Relaxed structures from a DFT study of an O vacancy holding one H in amorphous In-Mg-Zn oxide (In:Mg:Zn = 3:1:2)

They can include metastable forms and reference structures, such as a clean host or a free molecule. Learned potentials proposed many of the starting structures, and made any amorphous part.

A periodic cell (In36Mg12O90Zn24), relaxed in r2SCAN:
162
Lattice="12.7688 0 0 0 12.7688 0 0 0 12.7688" pbc="T T T"
O 0.054 6.725 0.029
Mg 9.748 11.929 0.025
Zn 2.521 2.654 0.128
In 3.86 5.671 0.289
O 3.532 9.369 0.332
In 12.37 10.351 0.252
O 4.459 2.166 0.415
In 1.838 8.05 0.408
Mg 3.718 11.293 0.363
O 2.197 4.467 0.54
O 8.272 2.622 0.553
O 6.956 9.646 0.788
In 6.428 3.656 0.906
O 8.144 12.395 0.94
O 5.454 12.036 0.977
O 0.992 1.787 1.052
O 10.32 5.214 1.304
In 11.255 7.159 1.435
O 10.966 11.356 1.397
Zn 8.491 5.918 1.624
In 5.165 8.551 1.591
Zn 1.167 12.688 1.649
O 9.132 7.722 1.721
O 0.536 9.127 1.673
Zn 11.042 3.425 1.778
O 5.013 4.835 1.915
O 3.03 7.073 1.903
O 2.966 12.185 1.971
In 4.583 0.918 2.117
In 8.236 1.301 2.198
In 6.931 11.093 2.32
O 12.732 4.149 2.439
O 6.286 2.122 2.595
O 7.616 4.711 2.819
In 1.052 2.517 3.037
O 10.029 2.304 3.099
Zn 10.389 10.912 3.132
O 5.225 10.072 3.156
Zn 3.938 4.037 3.251
O 6.394 7.616 3.288
O 11.739 6.964 3.411
Zn 8.298 8.259 3.432
O 8.592 10.165 3.358
O 0.3 0.546 3.469
O 3.072 2.426 3.528
Zn 6.076 5.723 3.474
Zn 0.608 9.469 3.549
Mg 3.672 11.223 3.567
O 7.589 12.611 3.613
In 2.547 6.832 3.897
O 4.542 0.186 4.175
In 8.785 3.793 4.245
In 12.267 5.111 4.172
O 11.642 9.903 4.35
O 1.919 10.748 4.408
O 4.301 5.54 4.453
O 3.575 8.444 4.641
In 11.344 1.154 4.659
Zn 11.031 8.111 4.8
O 10.147 12.146 4.802
In 6.376 0.834 4.921
Zn 1.294 12.474 4.947
O 1.002 8.067 4.993
In 5.564 8.651 4.996
Zn 8.262 11.269 4.996
O 12.728 2.932 5.074
O 1.38 5.438 5.074
O 10.464 4.723 5.195
O 9.107 7.905 5.16
O 7.849 2.275 5.285
Mg 3.633 1.728 5.402
O 7.695 5.054 5.666
O 6.965 9.897 5.859
In 2.273 9.398 6.015
In 11.403 11.016 6.129
O 2.554 0.344 6.315
O 3.263 3.602 6.341
O 12.573 12.667 6.271
O 10.377 1.849 6.364
Mg 1.331 3.689 6.374
In 9.335 6.206 6.383
O 5.327 1.843 6.476
O 7.387 12.427 6.496
In 6.69 3.484 6.602
In 3.969 5.618 6.582
O 11.344 7.284 6.619
O 5.255 7.395 6.747
In 0.618 6.824 6.76
In 11.213 3.579 6.926
Zn 8.427 9.084 6.933
O 3.941 10.096 7.023
In 8.842 0.878 7.255
O 0.072 4.86 7.423
O 10.131 10.09 7.407
Mg 6.368 10.982 7.444
O 0.506 9.491 7.521
Zn 3.457 11.929 7.525
O 2.556 6.949 7.63
Mg 1.065 0.473 7.663
O 5.584 4.827 7.73
O 8.261 7.33 7.838
O 1.513 2.332 7.997
Zn 11.4 8.652 8.025
O 9.88 4.945 8.107
Mg 6.454 6.596 8.137
O 7.608 2.357 8.19
Zn 3.387 2.901 8.178
Zn 4.189 8.369 8.204
Zn 5.938 1.141 8.356
O 5.126 12.15 8.503
O 7.607 10.054 8.64
O 9.734 12.683 8.888
O 11.622 2.986 8.97
O 1.791 11.969 9.021
Zn 8.454 3.891 9.161
O 3.25 4.638 9.225
In 11.753 5.114 9.346
O 0.116 7.039 9.295
O 4.837 2.347 9.422
In 1.345 9.942 9.403
Mg 9.32 10.681 9.395
O 5.423 7.53 9.611
O 7.314 5.388 9.738
In 9.048 6.931 9.718
O 10.447 8.608 9.711
O 3.291 9.36 9.711
In 5.251 4.411 9.805
In 2.03 6.17 9.8
In 0.95 2.778 9.928
In 10.696 1.386 10.007
Zn 6.752 8.995 9.98
Zn 4.322 11.079 9.999
O 12.715 1.062 10.581
O 9.204 2.909 10.617
O 0.633 4.686 10.642
O 10.489 5.895 10.87
Mg 1.658 0.018 10.969
O 6.643 0.632 11.14
O 2.486 1.902 11.085
In 11.876 7.759 11.085
O 5.634 10.143 11.066
O 7.879 7.819 11.183
In 4.595 1.276 11.27
Zn 4.327 8.427 11.327
O 0.518 9.385 11.271
O 3.548 12.199 11.4
O 8.833 10.736 11.486
Mg 6.653 6.27 11.614
O 2.8 6.991 11.55
Zn 8.284 1.487 11.724
O 5.324 4.604 11.836
O 10.275 0.776 11.971
In 6.819 11.51 12.117
In 9.673 4.241 12.211
Mg 12.208 1.3 12.528
O 11.618 3.297 12.644
O 0.58 12.135 12.63
Zn 0.352 4.706 12.743
O 7.829 5.195 12.73
O 10.882 8.738 12.714
In 8.741 8.928 12.721
O 5.327 7.23 12.758

A periodic cell (HIn36Mg12O89Zn24, charge +1), relaxed in r2SCAN:
162
Lattice="12.7688 0 0 0 12.7688 0 0 0 12.7688" pbc="T T T"
Zn 2.415 2.505 0.034
O 7.897 5.28 0.038
Mg 9.768 11.897 0.011
In 12.43 10.344 0.266
O 4.283 2.081 0.36
O 2.095 4.446 0.352
In 3.947 5.632 0.36
Mg 3.706 11.27 0.363
O 8.443 2.681 0.529
In 1.851 7.97 0.49
O 7.059 9.658 0.786
O 5.482 11.981 0.888
In 6.581 3.744 0.958
O 8.197 12.391 0.971
O 0.946 1.81 1.051
O 3.408 9.435 1.064
H 1.866 4.619 1.282
O 10.413 5.246 1.306
O 11.002 11.346 1.374
In 11.351 7.207 1.464
In 5.379 8.594 1.585
Zn 8.611 5.955 1.714
O 0.409 8.964 1.677
Zn 1.274 12.761 1.706
Zn 11.156 3.452 1.801
O 9.208 7.776 1.773
O 2.722 6.652 1.878
In 4.701 0.876 1.998
O 4.933 4.646 1.986
O 3.075 12.177 2.066
In 8.373 1.311 2.18
O 6.437 2.074 2.266
In 6.971 11.143 2.296
O 0.058 4.138 2.488
O 7.608 4.761 2.833
In 1.409 2.626 3.04
Mg 3.338 10.343 3.008
O 10.066 2.356 3.109
Zn 10.367 10.926 3.092
O 5.326 10.135 3.179
O 6.38 7.583 3.273
Zn 3.87 3.674 3.368
O 8.567 10.219 3.396
O 0.438 0.708 3.484
Zn 5.971 5.674 3.469
O 11.794 6.961 3.457
Zn 8.29 8.298 3.452
Zn 0.432 9.264 3.571
O 7.395 12.688 3.628
In 2.573 6.709 3.929
O 4.413 1.663 4.004
In 12.312 5.081 4.22
O 1.77 10.655 4.231
In 8.79 3.844 4.262
O 3.549 8.542 4.302
O 11.531 9.855 4.352
O 4.268 5.392 4.479
In 11.433 1.229 4.636
O 10.141 12.242 4.669
Zn 10.965 8.054 4.825
Zn 1.393 12.438 4.832
In 6.271 1.028 4.893
O 1.056 7.997 5.022
In 5.525 8.712 4.956
Zn 8.18 11.363 4.974
O 12.647 3.003 5.238
O 10.454 4.765 5.2
O 1.395 5.431 5.198
O 9.053 7.902 5.183
O 7.791 2.353 5.258
O 7.689 5.071 5.727
Mg 3.62 1.821 5.8
In 2.255 9.439 5.884
O 6.938 9.908 5.871
In 11.305 11.095 6.032
O 12.624 12.624 6.178
O 2.636 0.204 6.27
O 10.343 1.837 6.329
Mg 1.31 3.724 6.449
In 9.337 6.205 6.413
O 3.243 3.607 6.522
O 7.355 12.478 6.452
In 3.976 5.587 6.596
O 11.331 7.279 6.646
O 5.213 7.393 6.65
O 5.373 1.796 6.659
In 6.716 3.499 6.688
In 11.219 3.558 6.909
In 0.632 6.868 6.851
Zn 8.416 9.089 6.895
O 3.893 10.015 6.958
In 8.834 0.877 7.247
O 10.113 10.131 7.359
Mg 6.417 11.017 7.443
O 0.067 4.883 7.496
O 0.566 9.338 7.512
Mg 1.099 0.39 7.589
Zn 3.458 11.827 7.59
O 2.602 6.868 7.716
O 5.582 4.845 7.778
O 8.258 7.353 7.853
O 1.535 2.246 7.988
Zn 11.379 8.714 7.97
O 9.884 4.943 8.12
Mg 6.455 6.615 8.07
Zn 4.141 8.328 8.133
O 7.649 2.355 8.232
Zn 3.335 2.944 8.414
Zn 5.98 1.105 8.461
O 5.136 12.089 8.547
O 7.615 10.077 8.653
O 9.716 12.662 8.873
O 11.599 2.946 8.966
O 1.794 11.889 8.979
Zn 8.503 3.894 9.179
In 11.743 5.115 9.33
O 0.171 7.04 9.341
O 3.325 4.623 9.449
In 1.359 9.853 9.379
Mg 9.343 10.677 9.375
O 4.895 2.35 9.503
O 5.453 7.535 9.542
In 9.067 6.942 9.713
O 10.463 8.638 9.681
O 3.313 9.298 9.711
O 7.344 5.384 9.783
In 2.047 6.144 9.847
In 0.838 2.674 9.889
In 5.351 4.405 9.87
In 10.658 1.35 10.013
Zn 6.78 9.009 9.975
Zn 4.346 11 10.021
O 12.669 0.955 10.603
O 9.219 2.904 10.631
O 0.635 4.62 10.58
O 10.508 5.905 10.867
Mg 1.643 12.711 10.94
O 2.451 1.838 10.973
O 6.666 0.6 11.132
In 11.892 7.789 11.062
Zn 4.406 8.231 11.146
O 7.895 7.833 11.181
O 5.586 10.033 11.16
In 4.585 1.208 11.263
O 0.572 9.385 11.286
O 3.533 12.127 11.387
O 8.838 10.723 11.472
O 2.856 6.99 11.62
Zn 8.286 1.499 11.748
Mg 6.723 6.279 11.657
O 5.406 4.623 11.923
O 10.272 0.749 11.981
In 6.858 11.469 12.072
In 9.684 4.235 12.24
Zn 0.138 4.742 12.52
Mg 12.19 1.259 12.553
O 11.611 3.271 12.62
O 0.058 6.7 12.736
O 10.919 8.746 12.69
In 8.815 8.905 12.713
O 0.717 12.087 12.702
O 5.319 7.268 12.764

A periodic cell (HIn36Mg12O89Zn24, charge +1), relaxed in HSE06:
162
Lattice="12.7688 0 0 0 12.7688 0 0 0 12.7688" pbc="T T T"
Zn 2.401 2.508 0.021
O 7.897 5.273 0.031
O 5.318 7.272 0.006
Mg 9.761 11.901 0.019
In 12.428 10.333 0.237
O 2.102 4.453 0.35
O 4.254 2.053 0.361
In 3.959 5.634 0.362
Mg 3.721 11.267 0.372
O 8.445 2.692 0.534
In 1.865 7.943 0.525
O 7.071 9.664 0.798
O 5.489 11.978 0.906
O 0.938 1.805 1.048
In 6.596 3.763 0.968
O 8.202 12.399 0.992
O 3.426 9.424 1.066
H 1.883 4.634 1.276
O 10.412 5.249 1.276
O 10.988 11.292 1.348
In 11.338 7.192 1.445
In 5.395 8.606 1.585
Zn 8.616 5.954 1.699
O 0.442 8.987 1.65
Zn 1.28 12.758 1.693
Zn 11.131 3.446 1.796
O 9.204 7.779 1.773
O 2.719 6.627 1.896
In 4.699 0.876 1.996
O 4.944 4.657 1.981
O 3.08 12.174 2.065
In 8.353 1.324 2.182
O 6.426 2.078 2.224
In 6.97 11.147 2.305
O 0.025 4.107 2.514
O 7.617 4.779 2.845
In 1.396 2.621 3.026
Mg 3.347 10.341 3.005
O 10.035 2.357 3.113
Zn 10.367 10.919 3.085
O 5.33 10.132 3.181
O 6.373 7.6 3.282
Zn 3.868 3.678 3.36
O 11.794 6.954 3.428
O 8.558 10.232 3.404
O 0.428 0.72 3.491
Zn 5.965 5.691 3.461
Zn 8.293 8.307 3.462
Zn 0.434 9.265 3.555
O 7.366 12.699 3.628
In 2.58 6.704 3.942
O 4.429 1.655 4.002
In 12.306 5.084 4.219
O 1.775 10.651 4.228
In 8.789 3.859 4.271
O 3.553 8.534 4.31
O 11.537 9.85 4.348
O 4.263 5.395 4.488
In 11.428 1.238 4.643
O 10.163 12.248 4.65
Zn 10.982 8.04 4.82
Zn 1.39 12.438 4.829
In 6.268 1.036 4.905
O 1.06 7.985 5.011
In 5.52 8.719 4.964
Zn 8.176 11.385 4.968
O 7.746 2.391 5.225
O 10.458 4.768 5.192
O 1.378 5.429 5.186
O 9.069 7.894 5.191
O 12.63 2.993 5.264
Mg 3.62 1.837 5.793
O 7.716 5.069 5.755
In 2.237 9.428 5.868
O 6.93 9.912 5.885
In 11.303 11.098 6.008
O 12.625 12.608 6.187
O 2.642 0.218 6.259
O 10.311 1.845 6.317
Mg 1.304 3.725 6.446
In 9.352 6.204 6.423
O 3.236 3.619 6.528
O 7.38 12.497 6.459
In 3.988 5.586 6.604
O 11.35 7.272 6.643
O 5.213 7.389 6.649
O 5.372 1.812 6.652
In 6.726 3.507 6.691
In 0.64 6.85 6.848
In 11.219 3.549 6.904
Zn 8.422 9.079 6.902
O 3.841 9.997 6.962
In 8.844 0.882 7.283
O 10.131 10.141 7.346
O 0.06 4.877 7.493
O 0.58 9.314 7.522
Mg 6.463 11.034 7.455
Mg 1.113 0.395 7.577
Zn 3.463 11.821 7.568
O 2.598 6.842 7.711
O 5.586 4.842 7.781
O 8.267 7.337 7.865
O 1.54 2.247 7.994
Zn 11.39 8.72 7.961
O 9.9 4.925 8.106
Mg 6.455 6.617 8.074
Zn 4.128 8.325 8.134
O 7.649 2.361 8.222
Zn 5.951 1.118 8.445
Zn 3.328 2.971 8.428
O 5.143 12.079 8.529
O 7.637 10.075 8.659
O 9.719 12.669 8.893
O 11.593 2.93 8.96
O 1.8 11.899 8.972
Zn 8.518 3.899 9.179
In 11.747 5.101 9.323
O 0.176 7.002 9.362
In 1.368 9.876 9.363
Mg 9.352 10.68 9.379
O 4.896 2.354 9.524
O 3.347 4.644 9.468
O 5.46 7.557 9.537
In 9.068 6.95 9.725
O 10.467 8.62 9.67
O 3.307 9.309 9.72
O 7.339 5.378 9.788
In 0.823 2.651 9.88
In 5.362 4.404 9.878
In 2.039 6.126 9.866
In 10.66 1.349 10.03
Zn 6.788 9.018 9.989
Zn 4.35 11.006 10.028
O 12.661 0.952 10.609
O 9.22 2.898 10.632
O 0.634 4.59 10.569
O 10.502 5.887 10.842
Mg 1.641 12.711 10.946
O 2.441 1.835 10.963
In 11.897 7.789 11.048
Zn 4.401 8.232 11.142
O 6.652 0.597 11.171
O 7.906 7.833 11.194
O 0.504 9.43 11.218
O 5.6 10.051 11.165
In 4.577 1.206 11.272
O 3.535 12.129 11.398
O 8.833 10.724 11.486
O 2.846 6.995 11.633
Mg 6.725 6.283 11.662
Zn 8.284 1.502 11.761
O 5.407 4.629 11.926
O 10.271 0.746 11.987
In 6.86 11.474 12.091
In 9.681 4.231 12.229
Zn 0.135 4.741 12.508
Mg 12.189 1.261 12.55
O 11.601 3.271 12.618
O 0.06 6.707 12.733
O 10.916 8.714 12.682
In 8.822 8.911 12.719
O 0.707 12.077 12.701

A periodic cell (HIn36Mg12O89Zn24, charge +1), relaxed in r2SCAN:
162
Lattice="12.7688 0 0 0 12.7688 0 0 0 12.7688" pbc="T T T"
O 7.945 5.39 0.023
O 5.266 7.228 0.045
Mg 9.752 11.92 0.029
In 12.497 10.294 0.231
O 4.192 2.004 0.344
O 2.159 4.377 0.286
Mg 3.375 11.286 0.34
O 8.481 2.747 0.508
In 3.879 5.499 0.46
In 1.874 7.92 0.532
In 6.655 3.842 0.807
O 7.045 9.669 0.804
O 0.893 1.659 0.923
O 5.372 11.901 0.868
O 8.161 12.415 0.985
O 3.358 9.441 1.095
O 10.426 5.322 1.312
O 11.131 11.435 1.302
In 11.387 7.252 1.455
In 5.322 8.636 1.568
O 0.373 8.886 1.692
Zn 1.157 12.659 1.708
Zn 10.985 3.491 1.812
Zn 8.644 5.992 1.77
O 9.248 7.825 1.793
In 4.577 0.768 1.943
O 2.861 6.719 1.905
O 6.324 2.095 2.019
O 5.118 4.656 2.048
In 8.276 1.362 2.159
O 2.983 12.148 2.181
In 6.934 11.175 2.307
O 12.682 3.95 2.544
In 1.433 2.532 2.849
O 7.7 4.852 2.953
Mg 3.3 10.347 3.047
Zn 10.443 10.949 3.015
O 9.93 2.369 3.128
O 5.313 10.2 3.218
O 6.384 7.693 3.274
O 8.618 10.282 3.327
O 0.295 0.616 3.43
Zn 5.321 3.212 3.374
Zn 8.278 8.371 3.425
Zn 6.028 5.796 3.467
O 11.892 7.011 3.475
Zn 0.414 9.022 3.628
O 7.388 12.757 3.644
In 2.78 6.724 3.923
O 4.468 1.485 3.986
In 12.276 5.067 4.17
O 3.561 8.631 4.308
O 11.524 9.802 4.312
O 1.64 10.559 4.272
In 8.744 3.771 4.416
H 2.003 4.335 4.379
In 11.362 1.262 4.6
O 4.431 5.592 4.61
O 10.157 12.234 4.64
O 6.861 2.783 4.708
O 1.573 5.107 4.817
Zn 10.879 8.026 4.798
Zn 1.314 12.411 4.769
Zn 8.268 11.387 4.935
In 5.531 8.771 4.985
In 6.202 0.819 5.07
O 1.192 7.741 5.141
O 10.459 4.854 5.166
O 8.987 7.898 5.177
O 12.527 2.935 5.382
Mg 3.531 1.833 5.69
O 6.975 9.992 5.844
In 2.25 9.395 5.896
O 9.833 2.114 6.006
O 7.853 4.887 6.025
In 11.345 11.066 5.964
O 2.573 0.184 6.198
O 12.512 12.704 6.2
O 3.209 3.619 6.502
In 9.363 6.236 6.456
O 7.446 12.512 6.483
Mg 1.248 3.612 6.556
O 5.235 1.684 6.739
In 6.524 3.448 6.691
In 3.957 5.628 6.652
O 11.28 7.361 6.662
O 5.25 7.482 6.724
In 11.11 3.563 6.856
Zn 8.404 9.106 6.889
O 3.867 10.036 6.962
In 0.568 7.002 7.092
O 10.073 10.212 7.311
In 8.939 0.846 7.356
O 0.053 4.943 7.378
Mg 1.081 0.384 7.548
O 0.536 9.316 7.501
Mg 6.458 11.031 7.454
Zn 3.466 11.867 7.54
O 5.54 4.863 7.803
O 2.603 6.868 7.775
O 8.259 7.381 7.868
O 1.563 2.209 8.008
Zn 11.271 8.8 7.968
Mg 6.47 6.604 8.092
O 7.629 2.324 8.153
O 9.928 4.945 8.153
Zn 4.152 8.338 8.172
Zn 3.384 2.898 8.387
Zn 5.996 1.074 8.538
O 5.148 12.068 8.52
O 7.628 10.079 8.662
O 11.622 2.845 8.839
O 9.797 12.645 8.928
O 1.767 11.912 8.951
Zn 8.469 3.886 9.117
In 11.757 5.057 9.305
O 0.164 6.983 9.332
O 3.298 4.578 9.441
In 1.372 9.888 9.352
Mg 9.341 10.642 9.446
O 4.944 2.378 9.522
O 5.465 7.466 9.613
In 9.053 6.94 9.726
O 10.422 8.674 9.684
O 3.313 9.295 9.703
O 7.353 5.377 9.769
In 0.872 2.627 9.909
In 5.321 4.443 9.895
In 2.037 6.083 9.936
Zn 6.777 8.984 9.956
Zn 4.377 10.969 9.997
In 10.686 1.376 10.06
O 9.237 2.941 10.593
O 0.585 4.563 10.569
O 12.662 0.958 10.748
O 10.525 5.93 10.833
O 2.483 1.778 10.902
In 11.872 7.775 11.042
Mg 1.684 12.683 10.959
O 6.691 0.596 11.117
O 5.602 9.984 11.135
O 7.901 7.853 11.189
Zn 4.393 8.211 11.185
O 0.451 9.416 11.152
In 4.595 1.201 11.261
O 3.601 12.116 11.325
O 8.82 10.745 11.5
O 2.834 7.02 11.62
Zn 8.28 1.539 11.737
Mg 6.679 6.346 11.664
O 5.427 4.631 11.94
O 10.219 0.8 12.014
In 6.793 11.453 12.088
In 9.714 4.341 12.192
Mg 12.046 1.469 12.592
O 11.584 3.383 12.635
Zn 2.373 2.537 12.722
Zn 0.314 4.72 12.667
O 0.076 6.709 12.714
O 10.918 8.766 12.674
In 8.807 8.919 12.731
O 1.246 11.681 12.747

A periodic cell (HIn36Mg12O89Zn24, charge +1), relaxed in HSE06:
162
Lattice="12.7688 0 0 0 12.7688 0 0 0 12.7688" pbc="T T T"
O 7.953 5.382 0.011
Mg 9.749 11.925 0.031
O 5.259 7.229 0.054
O 2.176 4.401 0.221
In 12.494 10.281 0.204
Mg 3.377 11.279 0.347
O 4.168 1.98 0.359
O 8.483 2.757 0.517
In 3.891 5.494 0.47
In 1.885 7.897 0.556
In 6.668 3.854 0.809
O 7.055 9.675 0.81
O 0.878 1.658 0.94
O 5.382 11.899 0.891
O 8.17 12.419 1.003
O 3.372 9.426 1.098
O 10.433 5.327 1.287
O 11.12 11.39 1.279
In 11.382 7.251 1.436
In 5.339 8.647 1.565
Zn 8.655 5.994 1.749
O 0.383 8.886 1.666
Zn 1.162 12.655 1.699
Zn 10.972 3.491 1.806
O 9.247 7.831 1.786
In 4.574 0.758 1.947
O 2.848 6.69 1.916
O 6.323 2.102 1.999
O 5.136 4.663 2.044
In 8.262 1.368 2.159
O 2.987 12.139 2.179
In 6.937 11.175 2.314
O 12.649 3.897 2.594
In 1.41 2.495 2.901
O 7.71 4.875 2.956
Mg 3.315 10.341 3.044
Zn 10.44 10.946 3.012
O 9.897 2.369 3.138
O 5.32 10.192 3.216
O 6.382 7.707 3.279
O 8.611 10.288 3.332
O 0.261 0.589 3.436
Zn 5.326 3.203 3.357
O 11.883 7.007 3.448
Zn 8.287 8.373 3.434
Zn 6.028 5.812 3.467
Zn 0.415 9.046 3.605
O 7.369 12.762 3.641
In 2.785 6.72 3.93
O 4.491 1.475 3.98
In 12.273 5.082 4.159
O 3.566 8.621 4.311
O 11.528 9.802 4.316
O 1.652 10.55 4.266
In 8.748 3.791 4.402
H 1.982 4.335 4.38
In 11.358 1.258 4.614
O 4.427 5.605 4.622
O 10.162 12.236 4.636
O 6.871 2.802 4.705
O 1.555 5.113 4.795
Zn 10.904 8.018 4.808
Zn 1.313 12.405 4.773
Zn 8.259 11.402 4.929
In 5.53 8.773 4.987
In 6.217 0.847 5.067
O 1.19 7.731 5.136
O 10.474 4.842 5.163
O 9.008 7.884 5.182
O 12.526 2.896 5.417
Mg 3.529 1.855 5.669
In 2.236 9.376 5.879
O 6.97 9.989 5.854
O 9.853 2.089 6.034
O 7.882 4.88 6.02
In 11.33 11.069 5.953
O 2.581 0.204 6.19
O 12.526 12.665 6.21
O 3.199 3.636 6.507
In 9.38 6.228 6.461
O 7.447 12.533 6.479
Mg 1.242 3.6 6.563
O 5.24 1.719 6.714
In 6.541 3.467 6.683
In 3.967 5.633 6.659
O 11.296 7.347 6.668
O 5.252 7.485 6.722
In 11.117 3.55 6.857
Zn 8.406 9.091 6.895
O 3.814 10.02 6.964
In 0.579 6.992 7.101
O 10.088 10.207 7.303
In 8.923 0.861 7.375
O 0.053 4.939 7.375
Mg 1.093 0.391 7.538
O 0.548 9.286 7.517
Mg 6.493 11.045 7.459
Zn 3.461 11.858 7.522
O 5.55 4.865 7.799
O 2.605 6.854 7.767
O 8.267 7.357 7.874
O 1.565 2.212 8.022
Zn 11.286 8.8 7.967
O 7.617 2.338 8.146
O 9.943 4.923 8.137
Mg 6.464 6.616 8.099
Zn 4.137 8.339 8.172
Zn 3.372 2.935 8.397
Zn 5.949 1.094 8.504
O 5.152 12.063 8.496
O 7.642 10.077 8.663
O 11.617 2.835 8.848
O 1.772 11.921 8.945
O 9.781 12.659 8.934
Zn 8.483 3.891 9.119
In 11.761 5.049 9.292
O 0.172 6.956 9.344
In 1.379 9.908 9.34
Mg 9.341 10.644 9.449
O 4.934 2.381 9.54
O 3.33 4.613 9.452
O 5.469 7.495 9.608
In 9.047 6.948 9.736
O 10.416 8.655 9.675
O 3.308 9.319 9.709
O 7.346 5.373 9.775
In 0.857 2.603 9.911
In 5.338 4.438 9.9
In 2.033 6.067 9.96
Zn 6.783 8.999 9.975
Zn 4.381 10.986 10.003
In 10.684 1.37 10.066
O 0.585 4.541 10.543
O 9.24 2.937 10.596
O 12.652 0.95 10.752
O 10.519 5.916 10.805
O 2.466 1.78 10.916
In 11.873 7.777 11.025
Mg 1.686 12.683 10.971
O 0.375 9.466 11.086
O 5.612 10.011 11.141
O 6.672 0.603 11.169
O 7.906 7.853 11.201
Zn 4.387 8.218 11.178
In 4.58 1.209 11.277
O 3.604 12.126 11.338
O 8.815 10.748 11.51
O 2.815 7.051 11.616
Zn 8.281 1.543 11.749
Mg 6.679 6.349 11.674
O 5.435 4.631 11.945
O 10.222 0.8 12.016
In 6.791 11.464 12.107
In 9.719 4.339 12.18
Mg 12.048 1.48 12.588
O 11.582 3.388 12.63
Zn 0.318 4.731 12.636
Zn 2.358 2.541 12.746
O 0.073 6.721 12.701
O 10.913 8.743 12.661
In 8.811 8.928 12.732
O 1.244 11.661 12.745

A periodic cell (HIn36Mg12O89Zn24, charge +1), relaxed in r2SCAN:
162
Lattice="12.7688 0 0 0 12.7688 0 0 0 12.7688" pbc="T T T"
Mg 9.712 11.951 0.058
In 12.468 10.35 0.241
O 2.149 4.47 0.319
In 3.853 5.62 0.269
Mg 3.399 11.376 0.314
O 4.393 2.14 0.378
In 1.858 7.996 0.515
O 8.014 2.559 0.671
In 6.478 3.892 0.83
O 6.885 9.585 0.828
O 0.999 1.798 0.98
O 3.325 9.539 1.016
O 5.343 11.985 0.991
O 8.109 12.328 1.049
O 10.325 5.298 1.289
O 11.131 11.516 1.311
In 11.314 7.256 1.47
Zn 8.523 5.998 1.689
In 5.16 8.403 1.651
O 0.356 8.93 1.678
Zn 1.155 12.743 1.689
Zn 11 3.521 1.81
O 3.162 6.98 1.847
O 9.156 7.795 1.772
O 4.976 4.755 1.87
In 4.506 0.891 2.04
O 2.98 12.244 2.171
In 8.189 1.251 2.261
In 6.805 11.018 2.352
O 12.672 4.06 2.538
O 7.626 4.713 2.801
In 1.336 2.656 2.936
Mg 3.263 10.417 2.896
O 5.996 2.038 3.04
O 9.975 2.3 3.047
Zn 10.361 10.979 2.991
H 2.416 4.474 3.105
Zn 4.48 3.646 3.328
O 5.141 10.004 3.267
O 8.567 10.236 3.322
O 0.448 0.708 3.441
O 6.396 7.604 3.388
O 11.703 6.893 3.452
Zn 8.295 8.325 3.488
O 3.287 2.114 3.646
Zn 0.434 9.233 3.56
O 7.37 12.583 3.638
In 2.855 6.206 3.77
Zn 6.399 5.755 3.984
In 8.879 3.83 4.184
O 11.479 9.879 4.212
O 1.828 10.551 4.227
In 12.362 5.104 4.264
O 3.428 8.061 4.565
O 10.156 12.247 4.62
In 11.488 1.186 4.657
O 4.629 5.178 4.65
Zn 1.467 12.377 4.741
In 6.477 1.025 4.946
Zn 11.097 8.063 4.893
In 5.401 8.704 5.038
Zn 8.262 11.306 4.97
O 12.701 2.981 5.224
O 10.474 4.717 5.225
O 9.125 7.924 5.179
O 0.629 8.135 5.193
O 1.403 5.516 5.301
O 7.979 2.386 5.359
O 7.656 5.158 5.548
Mg 3.51 1.947 5.645
O 6.934 9.917 5.835
In 2.193 9.245 5.878
In 11.359 11.039 5.949
O 12.694 12.561 6.079
O 2.674 0.261 6.181
O 5.327 1.885 6.385
In 9.356 6.208 6.395
O 10.501 1.687 6.453
Mg 1.267 3.748 6.502
O 7.438 12.496 6.472
O 3.183 3.634 6.576
In 6.733 3.575 6.597
In 3.929 5.617 6.683
O 5.214 7.397 6.743
O 11.245 7.259 6.775
Zn 8.441 9.086 6.849
O 3.855 9.976 6.842
In 11.19 3.512 6.94
In 0.559 6.863 6.916
In 8.879 0.891 7.345
O 10.091 10.195 7.299
Mg 6.484 11.025 7.422
Zn 3.466 11.796 7.438
Mg 1.125 0.398 7.506
O 12.759 4.851 7.513
O 0.463 9.455 7.588
O 5.63 4.858 7.737
O 2.545 6.949 7.745
O 8.248 7.348 7.811
O 1.436 2.248 8.019
Zn 11.359 8.797 7.996
O 9.824 4.854 8.077
Mg 6.45 6.646 8.12
O 7.572 2.374 8.188
Zn 4.116 8.358 8.164
Zn 5.895 1.149 8.293
O 5.137 12.119 8.401
Zn 3.229 2.937 8.45
O 7.635 10.064 8.64
O 1.812 11.982 8.959
O 9.665 12.683 9.018
O 11.534 2.928 9.062
Zn 8.446 3.901 9.191
O 3.327 4.712 9.32
In 11.702 5.118 9.341
O 0.1 7.022 9.338
O 4.864 2.353 9.415
In 1.348 9.963 9.378
Mg 9.317 10.675 9.446
O 5.44 7.551 9.584
In 9.033 7.04 9.69
O 10.41 8.726 9.696
O 3.313 9.4 9.672
In 5.336 4.413 9.791
O 7.337 5.435 9.751
In 0.77 2.656 9.946
In 1.994 6.156 9.871
Zn 4.367 11.089 9.949
Zn 6.754 9.049 9.974
In 10.614 1.367 10.137
O 0.597 4.623 10.581
O 9.123 2.962 10.717
O 12.635 0.96 10.817
O 10.46 5.975 10.823
O 2.477 1.888 10.939
Mg 1.69 12.759 10.956
In 11.852 7.834 11.063
O 5.571 10.092 11.1
O 6.635 0.587 11.176
In 4.619 1.278 11.243
O 7.876 7.882 11.183
Zn 4.376 8.316 11.156
O 0.47 9.447 11.213
O 3.609 12.216 11.326
O 8.769 10.761 11.547
Mg 6.666 6.338 11.576
O 2.784 7.1 11.57
Zn 8.194 1.539 11.786
O 5.376 4.644 11.815
O 10.17 0.882 12.126
In 9.706 4.404 12.171
In 6.741 11.473 12.17
O 11.574 3.411 12.637
Zn 0.311 4.77 12.637
Mg 12.073 1.502 12.654
Zn 2.487 2.659 12.738
O 7.877 5.316 12.735
O 0.039 6.746 12.749
O 5.274 7.271 12.683
O 10.866 8.799 12.707
In 8.722 8.945 12.762
O 1.217 11.773 12.761
